Calculated properties

compound; system; theory; remark; result
reaction Ru(acac)2(CO)2* + O* → Ru(CH3C(O)CHC(CH2)O)(acac)(CO)2* + OH* on Ru(10-11); acac: acetylacetonate; RPBE//rev-vdW-DF2; this method puts whole depositions too far uphill; ΔEr (each adsorbed species calculated separately) -0.82 eV
SiH3Cl* → SiH3* + Cl* on Si-terminated HfSi(210) (b < c < a); -; RPBE//rev-vdW-DF2; not checked against measurements; ΔEr (each adsorbed species calculated separately) -0.52 eV
the reaction CHCHC* → CHC* + CH* on Ru/Si-terminated CsCl-type RuSi(110) precovered with 14.4 Si per nm²; 0.97 nm² cell; r2SCAN+rVV10//rev-vdW-DF2; "not checked against measurements; the surface itself rearranges; an adsorbed state may be short-lived; the products may have a lower form, or attract"; ΔEr (each adsorbed species calculated separately) 0.12 eV
Ta(110) clean surface; reaction GeH4 → GeH3* + H* (dissociative adsorption), 1.23 nm² cell; rev-vdW-DF2//r2SCAN+rVV10; "not checked against measurements; other bonds change too"; reaction energy relative to the separated reactants -4.16 eV
dissociation of adsorbed CH3I into CH3* and I* on Al-terminated NiAl(100); -; optB88-vdW//rev-vdW-DF2; not checked against measurements; ΔEr (each adsorbed species calculated separately) -2.44 eV
otherwise H-terminated Ge(001)-(2×1); reaction CH3* + H* → CH4(g) (recombinative desorption) at neighbouring atoms of two dimers in one row (Ge-CH3 and Sn-H), 2.56 nm² cell; RPBE//r2SCAN+rVV10; not checked against measurements; "reaction energy with products at infinite separation 0.17 eV; ΔEr to the adsorbed product state, prior to desorption 0.24 eV; energy of desorption of the gaseous product -0.07 eV"
Hf2Si2O5N2 in the amorphous state; reaction Hf-N + H2 → Hf-H + H-N of one molecule with one Hf-N bond, at one 2.41 Å bond picked as typical, with the attacked Hf bonded to 5 O and 3 N, and the leaving N to 2 Si and 2 Hf at angles of 90°, 97° and 129° to the bond; r2SCAN+rVV10; "this method missed its lab check on reaction energies; a learned potential made the glass; other bonds change too; the search is unsure in glasses with a metal; the attacked bond doesn't fully break; the search may have missed a lower form; the product is barely a minimum"; reaction energy relative to the gas-phase molecule and the pristine glass (negative = exothermic) 2.36 eV
CH2CC* → CHCC* + H* on the Al-terminated D0₂₃ ZrAl3(110) surface; -; RPBE//rev-vdW-DF2; not checked against measurements; ΔEr (each adsorbed species calculated separately) 0.11 eV
the reaction CHCHCHCHCCHCH* → CHCHCCHCH* + C2H2* on Rh(100); -; r2SCAN+rVV10//rev-vdW-DF2; not checked against measurements; ΔEr (each adsorbed species calculated separately) -0.49 eV
amorphous SiO2 surface with a coverage of 4.1 OH/nm²; "etch step (*O)2SiF2 + HCl(g) + NH3(g) → (*O)SiClF2 + *OH + NH3(g) (HCl breaking the Si-O back bond, with NH3 as the proton's relay; once the site has reacted with 1 HF), at the Si that starts bonded to F at 1.57, F at 1.58, O at 1.60 and O at 1.61 Å, whose 1.61 Å bond breaks, 1.45 nm² cell"; RPBE//r2SCAN+rVV10; "not checked against measurements; one patch of a glass that a learned potential made; one site of one small amorphous model; the product is barely a minimum; the surface is metastable, as it has a lower form"; "energy of the adsorbed products relative to the separated reactants -0.17 eV; desorption energy E_des of the volatile product 0.23 eV"
La2O3 in the amorphous state; reaction La-O + NH3 → La-NH2 + H-O of one molecule with one La-O bond, mean over 3 typical bonds; r2SCAN on r2SCAN+rVV10 geometries; "the same calculation in r2SCAN+rVV10 missed its lab check on reaction energies; a learned potential made the glass; the search is unsure in glasses with a metal; at some sites the attacked bond doesn't fully break; at some sites it includes a lasting rearrangement of the glass"; reaction energy relative to the gas-phase molecule and the pristine glass (negative = exothermic) 0.53 eV
otherwise clean Ge(001)-2×1; "reaction PHC(CH3)3* → PC(CH3)3* + H* (decomposition of an adsorbed fragment; the group's H moves to a surface Ge atom that is three or more bonds from its site, and its P atom bonds to a surface Ge atom that is two bonds from its site) at the two atoms of one dimer (Ge-PHC(CH3)3 and Ge-H), 2.56 nm² cell"; rev-vdW-DF2//r2SCAN+rVV10; not checked against measurements; "energy of reaction 0.30 eV; ΔEr to the product at the lowest-energy site found 0.17 eV"